With HSE06, we obtain for the ordered Mg<sub>0.25</sub>Cd<sub>0.75</sub>Se<sub>0.75</sub>Te<sub>0.25</sub> (11-20) surface (P3m1) (slab thickness = 4.4 Å) an E<sub>surf</sub> of 0.24 J/m^2.

Calculations on the MoCr<sub>4</sub> (100) surface (I4/m) (slab thickness = 6.5 Å) with PET-OMat-S (machine-learned potential) yield an E<sub>surf</sub> of 3.11 J/m^2.

Calculations on the Ba<sub>3</sub>Se<sub>2</sub>Po (10-10) surface (P-3m1) (slab thickness = 12.3 Å) with PET-MAD-S 1.6+D3(BJ) (machine-learned potential) yield an E<sub>surf</sub> of 0.94 J/m^2.

Calculations on the Pd<sub>6</sub>CuAl<sub>2</sub> (001) surface (Fmmm) (slab thickness = 12.1 Å) with r2SCAN yield an E<sub>surf</sub> of 1.64 J/m^2.

With HSE06, we obtain for the SrO<sub>3</sub> (100) surface (Aea2) (slab thickness = 11.7 Å) an E<sub>surf</sub> of 0.48 J/m^2.

Calculations on the CdHg<sub>2</sub>STe<sub>2</sub> (100) surface (Cmc2<sub>1</sub>) (slab thickness = 13.3 Å) with HSE06 yield an E<sub>surf</sub> of 0.10 J/m^2.

With HSE06, we obtain for the (110) surface of Sc6N5 (C2/m) (4.5 Å film) (remark: doubtful: it includes the strain energy of another functional's geometry) an E<sub>surf</sub> of 2.20 J/m^2.

With rev-vdW-DF2, we obtain for the VWRu (100) surface (P4/nmm) (slab thickness = 6.1 Å) (remark: doubtful: it includes the strain energy of another functional's geometry) an E<sub>surf</sub> of 3.38 J/m^2.

With MEAM (force field), we obtain for the Nb<sub>8</sub>Fe (001) surface (Fmmm) (slab thickness = 20.5 Å) an E<sub>surf</sub> of 2.27 J/m^2.

Calculations on the YZnRhGe<sub>2</sub> (100) surface (I-4m2) (slab thickness = 4.0 Å) with SevenNet-0 (machine-learned potential) yield an E<sub>surf</sub> of 0.90 J/m^2.

Calculations on the Mn<sub>2</sub>Fe<sub>3</sub> (100) surface (C2/m) (slab thickness = 5.7 Å) with LDA (remark: doubtful: it includes the strain energy of another functional's geometry) yield an E<sub>surf</sub> of 3.71 J/m^2.

Calculations on the Ba<sub>3</sub>Pd<sub>2</sub>Ga<sub>2</sub> (100) surface (Immm) (slab thickness = 10.9 Å) with PBEsol yield an E<sub>surf</sub> of 0.68 J/m^2.

Calculations on the Eu<sub>2</sub>PBr (10-10) surface (R-3m) (slab thickness = 7.3 Å) with PET-OMat-S (machine-learned potential) yield an E<sub>surf</sub> of 0.60 J/m^2.

With PBEsol, we obtain for the SrLaCu<sub>2</sub>As<sub>2</sub> (11-20) surface (P-3m1) (slab thickness = 6.2 Å) an E<sub>surf</sub> of 1.16 J/m^2.

With r2SCAN, we obtain for the Ag<sub>3</sub>SiTe<sub>4</sub> (110) surface (Pmn2<sub>1</sub>) (slab thickness = 11.3 Å) an E<sub>surf</sub> of 0.17 J/m^2.

Calculations on the ordered InP<sub>0.5</sub>Sb<sub>0.5</sub> (010) surface (Cm) (slab thickness = 10.9 Å) with vdW-DF3-opt1 (remark: doubtful: it includes the strain energy of another functional's geometry) yield an E<sub>surf</sub> of 0.57 J/m^2.